Crystal & Space group & System & Theory & Remark & Result \\
\hline
IrNbTa$_{2}$ & #225 & neutral Ta vacancy defect, periodic cell with 32 atoms & GGA-PBEsol & - & near-Fermi-level density of states (DOS, window half-width ≈ 0.4 eV) 0.649 states/eV per atom \\
GeNiPd & #129 & neutral Ge vacancy defect, periodic cell with 24 atoms & GGA-PBEsol & - & near-Fermi-level density of states (DOS, window half-width ≈ 0.4 eV) 0.408 states/eV per atom \\
δ-MoN & #186 & vanadium at the Mo position (site 2 of 2), 1-in-16 replacement & r²SCAN & - & near-Fermi-level density of states (DOS, window half-width ≈ 0.4 eV) 0.394 states/eV per atom \\
AsBaNiO$_{6}$Sr & #216 & neutral Ba vacancy defect, periodic cell with 40 atoms & GGA-PBE & doubtful & near-Fermi-level density of states (DOS, window half-width ≈ 0.4 eV) 0.582 states/eV per atom \\
Cu$_{2}$Sb$_{2}$Sr & #129 & neutral Sb vacancy defect (5-fold site), periodic cell with 30 atoms & r²SCAN & - & near-Fermi-level density of states (DOS, window half-width ≈ 0.4 eV) 0.268 states/eV per atom \\
AlHN$_{2}$V & #187 & neutral vanadium vacancy defect, +2% biaxial strain in the (0001) plane of the ordered structure, 35-atom supercell & GGA-PBEsol & - & near-Fermi-level density of states (DOS, window half-width ≈ 0.4 eV) 0.224 states/eV per atom; net magnetic moment of the simulation cell (spin only) 0.000 μ_B; highest spin moment of any atom 0.000 μ_B \\
Co$_{3}$Fe$_{2}$Ni$_{3}$ & #115 & Pt at the Co position (next to 2 Co, 4 Fe and 6 Ni), 1-in-12 replacement & GGA-PBEsol & - & near-Fermi-level density of states (DOS, window half-width ≈ 0.4 eV) 0.874 states/eV per atom; net magnetic moment of the simulation cell (spin only) 46.37 μ_B; highest spin moment of any atom 2.714 μ_B \\
HfN$_{6}$Nb$_{5}$ & #187 & O at the N position (site 3 of 3), dopant: O, 5.56% & GGA-PBEsol & - & near-Fermi-level density of states (DOS, window half-width ≈ 0.4 eV) 0.250 states/eV per atom \\
In2GaAs2Sb & P3m1 & Sn substituting for In (next to 4 As), 12.5% Sn & r²SCAN & - & near-Fermi-level density of states (DOS, window half-width ≈ 0.4 eV) 0.121 states/eV per atom \\
TiTaNbC3 & I4mm & neutral C vacancy (next to 1 Nb, 4 Ta and 1 Ti), 30-atom cell & GGA-PBE & - & near-Fermi-level density of states (DOS, window half-width ≈ 0.4 eV) 0.324 states/eV per atom \\
Pd & #139 & neutral B interstitial defect, +1% biaxial strain in the (001) plane, 27-atom supercell & GGA-PBEsol & doubtful & near-Fermi-level density of states (DOS, window half-width ≈ 0.4 eV) 1.389 states/eV per atom \\
Pd$_{5}$Ti$_{3}$ & #123 & In at the Pd position (next to 5 Pd and 5 Ti), 1-in-20 replacement & r²SCAN & - & near-Fermi-level density of states (DOS, window half-width ≈ 0.4 eV) 0.695 states/eV per atom \\